DFT-r2SCAN run on trigonal Y2Cu2SnGe (P3m1, trigonal) finished: Sn 5p PDOS per atom integrated over occupied states = 3.3, centroid of the occupied Sn 5p PDOS (EF = 0) = -2.75 eV, Ge 4s PDOS per atom integrated over occupied states = 1.4, centroid of the occupied Ge 4s PDOS (EF = 0) = -9.15 eV, Ge 4p PDOS per atom integrated over occupied states = 3.3, centroid of the occupied Ge 4p PDOS (EF = 0) = -2.94 eV
DFT-r2SCAN run on tetragonal La2Pt4ZnSi3 (P-4m2, tetragonal) finished: imaginary dielectric function ε2 (interband only) at 3 eV = 9.5, imaginary dielectric function ε2 (interband only) at 5 eV = 8.2
DFT-r2SCAN run on orthorhombic V4W3Rh (Pmmm, orthorhombic) finished: average Bader volume of V = 10.0 Å^3, average Bader volume of W = 18.4 Å^3, average Bader volume of Rh = 18.4 Å^3
DFT-r2SCAN run on tetragonal Sr2FeO3S (P4/nmm, tetragonal) finished: nearest-neighbour Fe–O distance = 1.88 angstrom, nearest-neighbour Fe–S distance = 2.44 angstrom, nearest-neighbour Sr–O distance = 2.47 angstrom
DFT-r2SCAN run on orthorhombic Cs2CuPdO4 (Amm2, orthorhombic) finished: electron effective mass m* = 24.00 m0
DFT-r2SCAN run on orthorhombic SrLu2S4 (Pnma, orthorhombic) finished: stiffness matrix element C11 = 111 GPa, stiffness matrix element C12 = 36.1 GPa, stiffness matrix element C13 = 42.9 GPa, stiffness matrix element C22 = 139 GPa, stiffness matrix element C23 = 45.9 GPa, stiffness matrix element C33 = 132 GPa
DFT-HSE06 run on FeP5O15 (P21/m) finished: size of the largest magnetic moment inside any iron atomic sphere = 4.12 μ_B, size of the largest magnetic moment inside any oxygen atomic sphere = 0.39 μ_B
r²SCAN+U run on usovite-type Ba2CaCuFe2F14 finished: nearest-neighbour Cu–F distance = 1.87 angstrom, nearest-neighbour Fe–F distance = 1.91 angstrom, nearest-neighbour Ca–F distance = 2.26 angstrom, nearest-neighbour Ba–F distance = 2.66 angstrom